Computed values

Compound & Space group & System & Functional & Remark & Result \\
\hline
Sr$_3$Ga$_2$P$_4$ & C2/c, No. 15 & P-on-Ga antisite (P$_{Ga}$) & r2SCAN with HSE06 band edges & further charges may be stable & transition level above valence band (+2/0) 0.56 eV; transition level below conduction band (+2/0) 1.22 eV; transition level above valence band (0/-2) 1.39 eV; transition level below conduction band (0/-2) 0.38 eV \\
4H-carborundum & P6$_3$mc, No. 186 & vacancy-Al pair (V$_{Si}$–Al$_{Si}$) & HSE06 & Al_Si–v_Si(-1) can rearrange into a lower defect; Al_Si–v_Si can rearrange into a lower defect & transition level above valence band (-1/-2) 1.70 eV; transition level below conduction band (-1/-2) 1.44 eV \\
Sr$_2$GaSiP & P2$_1$/m, No. 11 & Mg dopant on a Ga site (Mg$_{Ga}$) & r2SCAN+rVV10 with HSE06 band edges & - & transition level above valence band (0/-1) 0.01 eV; transition level below conduction band (0/-1) 0.43 eV \\
SrCaO2 & I41/amd & Li on Sr's site & r2SCAN with HSE06 band edges & further charges may be stable & transition level above valence band (0/-1) 0.95 eV; transition level below conduction band (0/-1) 4.07 eV \\
cubic diamond (carbon) & - & S-vacancy complex (V$_{C}$–S$_{C}$) & r²SCAN & - & transition level above valence band (0/-1) 3.02 eV; transition level above valence band (-1/-2) 4.00 eV \\
K$_5$AuP$_2$ & P6$_3$/mmc, No. 194 & Ba dopant on an Au site (Ba$_{Au}$) & HSE06 & further charges may be stable & transition level above valence band (+1/0) 1.19 eV; transition level below conduction band (+1/0) 0.04 eV \\
ZnGeAsP & Cc, No. 9 & C dopant on a P site (C$_{P}$) & HSE06 & - & transition level above valence band (0/-1) 0.03 eV; transition level below conduction band (0/-1) 1.58 eV \\
B4 zinc monoxide & - & S-Li pair (S$_{O}$–Li$_{Zn}$) & HSE06 & - & transition level above valence band (+1/-1) 0.94 eV; transition level below conduction band (+1/-1) 1.59 eV \\
wolframite indium orthoniobate & - & W dopant on a Nb site (W$_{Nb}$) & DD-RSH-CAM & - & transition level above valence band (+1/0) 4.37 eV; transition level below conduction band (+1/0) 1.58 eV; transition level above valence band (0/-1) 4.94 eV; transition level below conduction band (0/-1) 1.01 eV; transition level above valence band (-1/-2) 5.64 eV; transition level below conduction band (-1/-2) 0.31 eV \\
tricalcium tungstate & R-3, No. 148 & missing Ca atom (V$_{Ca}$) & r2SCAN with HSE06 band edges & - & transition level above valence band (-1/-2) 1.94 eV; transition level below conduction band (-1/-2) 2.94 eV \\
lanthanum lutetium oxide & Pnma, No. 62 & Zr dopant on a La site (Zr$_{La}$) & DD-RSH-CAM & - & transition level above valence band (+1/0) 5.71 eV; transition level below conduction band (+1/0) 1.88 eV; transition level above valence band (-2/-3) 6.61 eV; transition level below conduction band (-2/-3) 0.98 eV \\
ZnAlON & Pmc2$_1$, No. 26 & In dopant on a Zn site (In$_{Zn}$) & r2SCAN with HSE06 band edges & - & transition level above valence band (+1/0) 3.40 eV; transition level below conduction band (+1/0) 0.05 eV \\
calcium scandium oxide & Fd-3m, No. 227 & H at an interstitial site (H$_{i}$) & r2SCAN with HSE06 band edges & - & transition level above valence band (+1/-1) 3.94 eV; transition level below conduction band (+1/-1) 1.63 eV \\
Ba2MgBiSb & Cmc21 & interstitial H & HSE06 & - & transition level above valence band (+1/-1) 0.46 eV; transition level below conduction band (+1/-1) 0.73 eV \\
LiBeN & P2$_1$/c, No. 14 & N self-interstitial (N$_{i}$) & r2SCAN with HSE06 band edges & - & transition level above valence band (+2/+1) 0.16 eV; transition level below conduction band (+2/+1) 3.74 eV; transition level above valence band (+1/0) 1.09 eV; transition level below conduction band (+1/0) 2.81 eV; transition level above valence band (0/-1) 2.00 eV; transition level below conduction band (0/-1) 1.90 eV \\
silver indium ditelluride & I-42d, No. 122 & H at an interstitial site (H$_{i}$) & DD-RSH-CAM & - & transition level above valence band (+1/-1) 0.97 eV; transition level below conduction band (+1/-1) 0.29 eV \\